Within r2SCAN, neutral V_{Zr} in ordered Hf0.75Zr0.25O2 in Pm (48-atom supercell, elemental reference states) is found to have a ΔEf of 16.1 eV.
Within v2-sregTM, a (100)-oriented surface of D022 VPd3 (film thickness 7.6 Å) (remark: not the ground state; doubtful) is found to have a WF of 4.8 eV.
Within r2SCAN+D3(BJ), neutral V_{Sr} in Sr2YAsO6 in R-3 (30-atom supercell, elemental reference states) is found to have a ΔEf of 9.7 eV.
Within r2SCAN+rVV10, Zr2SnWS6Se2 in Cm is found to have a Sn–neighbour distance averaged over the 6 closest atoms of 2.627 Å and a W–neighbour distance averaged over the 6 closest atoms of 2.452 Å.
Within PBEsol, a (001)-oriented surface of calcium magnesium sulfide CaMgS2 in Cmcm (film thickness 10.9 Å) is found to have an ionization potential of 5.2 eV.
As_{Se} (next to 3 Pt) in Sn3PtS6Se2 in P3m1 (1 out of 6) was studied in LDA (remark: doubtful: it includes the strain energy of another functional's geometry), where its substitutional energy equals 0.7 eV.
Within HSE06, a (010)-oriented surface of Nb-Sn compound NbSn in Cmcm (film thickness 10.2 Å) is found to have an electronic density of states near the Fermi level (within about 0.2 eV) of 0.597 states/eV per atom.
Within r2SCAN, the Mo-Ir-Co compound MoIr2Co in I4/mmm is found to have a cell length a of 3.832 Å, a unit-cell edge length c of 7.498 Å, a calculated density of 16.27 g/cc, an average nearest-neighbor distance of 2.680 Å and a closest atom–atom distance of 2.680 Å.